* CaCu2As2 (P4/nmm): LDA volume 16.7 Å³ per atom